crystal  system  functional  remark  result
Al2O3 on Al0.25Ga0.75N(0001)  model's 36 N atoms bonded to three Ga and one Al in the Al0.25Ga0.75N in a stack  PBEsol on HSE06 geometries  atoms' shifts narrowly missed their lab check; one small model of the interface; the glass has partly ordered  mean initial-state N 1s binding-energy shift (relative to the mean line inside the Al0.25Ga0.75N) -0.02 eV; lowest initial-state N 1s binding-energy shift (relative to the mean line inside the Al0.25Ga0.75N) -0.26 eV; highest initial-state N 1s binding-energy shift (relative to the mean line inside the Al0.25Ga0.75N) 0.19 eV
fully strained Al₀.₂₅Ga₀.₇₅N epilayer on GaN(0001)  model's 76 N atoms bonded to three Ga and one Al in the Al0.25Ga0.75N in a stack  PBEsol on HSE06 geometries  atoms' shifts narrowly missed their lab check; one small model of the interface; the alloy is an ordered stand-in; includes this model's interface dipole  mean initial-state N 1s binding-energy shift (relative to the mean line inside the GaN) -0.19 eV; lowest initial-state N 1s binding-energy shift (relative to the mean line inside the GaN) -0.27 eV; highest initial-state N 1s binding-energy shift (relative to the mean line inside the GaN) -0.13 eV
orthorhombic Hf0.5Zr0.5O2 between TiN(111) electrodes with 5.6 more O per nm²  model's 60 N atoms bonded to six Ti in the electrode in a stack  PBEsol on r2SCAN geometries  atoms' shifts narrowly missed their lab check; one small model of the interface; the oxide has a head-to-head domain wall  mean initial-state N 1s binding-energy shift (relative to the mean line inside the electrode) 0.29 eV; lowest initial-state N 1s binding-energy shift (relative to the mean line inside the electrode) -0.03 eV; highest initial-state N 1s binding-energy shift (relative to the mean line inside the electrode) 0.53 eV
TiN(001)–monoclinic ZrO₂(010)–TiN(001) sandwich structure  model's 11 N atoms bonded to five Ti in the electrode in a stack  PBEsol on r2SCAN geometries  atoms' shifts narrowly missed their lab check; one small model of the interface; the stack has a lower, rebuilt form; the stack's own moments are left out  mean initial-state N 1s binding-energy shift (relative to the mean line inside the electrode) -0.33 eV; lowest initial-state N 1s binding-energy shift (relative to the mean line inside the electrode) -0.37 eV; highest initial-state N 1s binding-energy shift (relative to the mean line inside the electrode) -0.21 eV
TiN(111)–monoclinic HfO₂(001)–TiN(111) sandwich structure  model's 60 N atoms bonded to six Ti in the electrode in a stack  PBEsol on r2SCAN geometries  atoms' shifts narrowly missed their lab check; one small model of the interface  mean initial-state N 1s binding-energy shift (relative to the mean line inside the electrode) 0.21 eV; lowest initial-state N 1s binding-energy shift (relative to the mean line inside the electrode) -0.07 eV; highest initial-state N 1s binding-energy shift (relative to the mean line inside the electrode) 0.46 eV
a-Al₂O₃/a-Si₃N₄ stack  model's 14 N atoms bonded to two Si and one Al in the amorphous Si3N4 in a stack  PBEsol on HSE06 geometries  atoms' shifts narrowly missed their lab check; one small model of the interface  mean initial-state N 1s binding-energy shift (relative to the mean line inside the amorphous Si3N4) 0.04 eV; lowest initial-state N 1s binding-energy shift (relative to the mean line inside the amorphous Si3N4) -0.70 eV; highest initial-state N 1s binding-energy shift (relative to the mean line inside the amorphous Si3N4) 0.81 eV